Compound  System  Method  Remark  Result
Te-doped polar orthorhombic Hf0.5Zr0.5O2 (Pca2₁) with Te on 6.25% of cation sites  zero external stress, single Hf15Zr15Te2O64 SQS cell, concerted ferroelectric switching via tetragonal geometry  r2SCAN+rVV10  not checked against measurements  switching barrier 78.8 meV per formula unit; energy of the reversed state relative to the start, with the dopants left in place 3.1 meV per formula unit; spontaneous polarization (half the charge switched along c) 49.9 μC/cm²
wurtzite AlN co-doped with Hf on 4.17% of cation sites and C on 4.17% of anion sites  fully relaxed, one Al46Hf2C2N46 SQS, lowest unconstrained polarization switching pathway found for 48 f.u.  r2SCAN+rVV10  not checked against measurements  switching barrier 82.5 meV per formula unit
Lu- and Ta-codoped o-Hf0.5Zr0.5O2 (Pca2₁), Lu at 6.25% and Ta at 6.25% of the cation sublattice  fully relaxed, one Hf14Zr14Lu2Ta2O64 SQS, lowest unconstrained polarization switching pathway found for 32 f.u.  r2SCAN+rVV10  not checked against measurements; its saddle is one of uniform reversal  switching barrier 53.1 meV per formula unit
w-AlN:Er with Er at 33.3% of cation sites  fully relaxed, one Al32Er16N48 SQS, lowest unconstrained polarization switching pathway found for 48 f.u.  GGA-PBEsol  not checked against measurements  switching barrier 41.9 meV per formula unit
Ge-doped polar orthorhombic Hf0.5Zr0.5O2 (Pca2₁) with Ge on 6.25% of cation sites  film orientation (001), biaxial strain -2%, one Hf15Zr15Ge2O64 SQS, switching path: uniform, via tetragonal  GGA-PBEsol  not checked against measurements  switching barrier 40.2 meV per formula unit; energy of the reversed state relative to the start, with the dopants left in place 9.1 meV per formula unit; spontaneous polarization (half the charge switched along c) 53.6 μC/cm²
yttrium-doped ZrO2 in the polar Pca2_1 phase, Y on 6.25% of cation sites with compensating V_O on 1.56% of O sites  biaxially strained (-2%) (001) film, single Zr30Y2O63 SQS, coherent polarization reversal, O-crossing path through Pbcm (cation planes traversed)  DFT-LDA  not checked against measurements  switching barrier 119.7 meV per formula unit; energy of the reversed state relative to the start, with the dopants left in place 1.8 meV per formula unit; spontaneous polarization (half the charge switched along c) 67.4 μC/cm²
polar o-phase of HfO2 (Pca2₁)  (101)-oriented film under -3% epitaxial (biaxial) strain, coherent switching in which polar and spacer layers interchange  r2SCAN+rVV10  not checked against measurements  switching barrier 35.2 meV per formula unit; spontaneous polarization (half the charge switched along c) 59.8 μC/cm²; spontaneous polarization (normal to the film) 44.3 μC/cm²
Zn-substituted wurtzite Al0.67Sc0.33N, 6.25% on cation sites, with 2.08% of N sites vacant to compensate  fully relaxed, one Al29Sc16Zn3N47 SQS, lowest unconstrained polarization switching pathway found for 48 f.u.  DFT-LDA  not checked against measurements  switching barrier 60.1 meV per formula unit
wurtzite ZnO with Be on 50% of the cation sites  stress-free, one quasi-random Zn24Be24O48 cell, lowest unconstrained path found for polarization reversal in 48 formula units  DFT-LDA  not checked against measurements  switching barrier 45.1 meV per formula unit
polar orthorhombic (Pca21) Hf0.5Zr0.5O2 with La on 6.25% of the cation sites and compensating vacancies on 1.56% of the O sites  (001) film at -1% biaxial strain, one quasi-random Hf15Zr15La2O63 cell, lowest unconstrained path found for polarization reversal in 32 formula units  HSE06 on r2SCAN+rVV10 geometries  not checked against measurements  switching barrier 45.2 meV per formula unit
yttrium- and gadolinium-doped Pca2_1 HfO2 with the two dopants on 3.12% and 3.12% of the cation sites respectively and 1.56% of the O sites vacant for charge compensation  fully relaxed, one Hf30YGdO63 SQS, lowest unconstrained polarization switching pathway found for 32 f.u.  r2SCAN+rVV10  not checked against measurements  switching barrier 51.2 meV per formula unit
Gd- and Nb-codoped o-ZrO2 (Pca2₁), Gd at 3.12% and Nb at 3.12% of the cation sublattice  mechanically free, single SQS configuration Zr30GdNbO64, uniform polarization flip, spacer layers turn polar and polar layers turn into spacers  r2SCAN+rVV10  not checked against measurements; the band's highest image may be no saddle; another path to the same state is lower  switching barrier 102.0 meV per formula unit
Ti-doped polar orthorhombic Hf0.5Zr0.5O2 (Pca2₁) with Ti on 25% of cation sites  zero external stress, single Hf12Zr12Ti8O64 SQS cell, concerted ferroelectric switching via tetragonal geometry  HSE06 on r2SCAN+rVV10 geometries  not checked against measurements; the tetragonal structure is no minimum here, so the path may pass by others  switching barrier 26.3 meV per formula unit
Ga- and Ta-codoped o-Hf0.5Zr0.5O2 (Pca2₁), Ga at 3.12% and Ta at 3.12% of the cation sublattice  fully relaxed, one Hf15Zr15GaTaO64 SQS, lowest unconstrained polarization switching pathway found for 32 f.u.  r2SCAN+rVV10  not checked against measurements  switching barrier 40.4 meV per formula unit
polar orthorhombic (Pca21) ZrO2 with Ti on 6.25% of the cation sites  (111) film at +1% biaxial strain, one quasi-random Zr30Ti2O64 cell, uniform polarization reversal through the tetragonal structure  GGA-PBEsol  not checked against measurements  switching barrier 38.0 meV per formula unit; energy of the reversed state relative to the start, with the dopants left in place 4.7 meV per formula unit; spontaneous polarization (half the charge switched along c) 50.2 μC/cm²
wurtzite Al0.75Sc0.25N with Hf on 8.33% of the cation sites and C on 8.33% of the anion sites  stress-free, one quasi-random Al32Sc12Hf4C4N44 cell, lowest unconstrained path found for polarization reversal in 48 formula units  r2SCAN+rVV10  not checked against measurements  switching barrier 62.0 meV per formula unit